Computed values

With HSE06, we obtain for a (11-20)-oriented K3LaBr6 surface (space group No. 148) (12.4 Å film) a theoretical E_g of 4.77 eV. Calculations on KLiAgVO4 (space group No. 82) with HSE06 yield a theoretical E_g of 4.14 eV. Calculations on a (11-20)-oriented Ti4C2GeSn surface (space group No. 187) (4.7 Å film) with HSE06 yield a theoretical E_g of 0.00 eV. With HSEsol, we obtain for a (10-11)-oriented PdPt2Sb2 surface (space group No. 166) (10.3 Å film) a theoretical E_g of 0.00 eV.